Simulation summary

r2SCAN ΔSCF on r2SCAN+rVV10 geometries gives a C atom (in C5H9O2; bonded to 4 C) of reacted tBuCOOH (split into C5H9O2 (on Si) and H (on O)) on dried a-SiO<sub>2</sub> slab with a free OH coverage of 1.4 nm⁻² and strained Si exposed at the surface (coverage 0.69 × 10¹⁴ cm⁻²) (remark: its lab check passed, but had no case like this; one small patch, and a learned potential made the glass; the surface is metastable, as it has a lower form; other products may be lower) a C 1s binding energy (referenced to the vacuum level of the adsorbate-free surface, calibrated to one measured line) of 291.36 eV.